First-principles data

| Compound | Symmetry | Case | Method | Principal component of A(¹⁷O) with the smallest absolute value [MHz] | ¹⁷O HFC principal value Aii (second largest in magnitude) [MHz] | Principal component of A(¹⁷O) with the largest absolute value [MHz] | Core-polarization contribution to the ¹⁷O isotropic hyperfine coupling constant [MHz] |
|---|---|---|---|---|---|---|---|
| baddeleyite-type hafnium dioxide | - | Nb_Hf–Sn_Hf complex, charge -2, spin 1/2, about C1 symmetry, nucleus: O with 3 Hf at 2.07 to 2.32 Å and 1 Nb at 2.27 Å, 2.27 Å from the atom with the most spin | DFT-HSE06 | 1.87 | 3.84 | -7.05 | 1.26 |
| α-Al2O3 | R-3c | C on O's site next to Y on Al's site, charge +3, spin 1/2, about C1 symmetry, nucleus: O with 3 Al at 1.81 to 1.92 Å and 1 Y at 2.48 Å, 2.6 Å from the atom with the most spin | DFT-HSE06 | -3.82 | -4.13 | -15.3 | 2.60 |